First-principles data

HSE12s predicts that the (1 0 0) Sc<sub>4</sub>TiO<sub>4</sub>Se<sub>4</sub> surface [C2/m, No. 12] (6.6 Å thin film) (remark: doubtful: it includes the strain energy of another functional's geometry) has a surface energy of 1.0 J/m^2.
r2SCAN gives the (1 0 0) BaLaSi<sub>2</sub> surface [Cmcm, No. 63] (9.1 Å thin film) a surface energy of 1.0 J/m^2.